Q: What does transition-state theory on optB88-vdW//r2SCAN+rVV10 give for the reaction Hf(OtBu)4 → Hf(OtBu)3* + OtBu* (Hf(OtBu)4 = tetrakis(tert-butoxo)hafnium) on (2×2)-O/Ru(0001) with 1/4 ML of O at hcp sites (1.76 nm² cell, gas at 10 Pa) (remark: r2SCAN+rVV10 missed its lab check on sticking probabilities; the saddle covers only part of the step; the saddle may be that of another motion)?
A: The lg(k_rev/s⁻¹), T = 250 °C is 0.5.

Q: What does transition-state theory on optB88-vdW//r2SCAN+rVV10 give for the reaction Ru(EtCp)(NC4H4) → C11H12NRu* + H* (by C-H scission, on the surface's metal atoms; Ru(EtCp)(NC4H4) = (ethylcyclopentadienyl)(pyrrolyl)ruthenium) at a full inhibitor layer of aniline (bound by aniline → C6H6N* + ½ H2; 4.5 per nm²), less one molecule per cell, on bare TiN(100) (1.78 nm² cell, gas at 10 Pa) (remark: not checked against measurements; other bonds change too; with estimated vibrations)?
A: The lg(k_rev/s⁻¹), T = 250 °C is 10.8.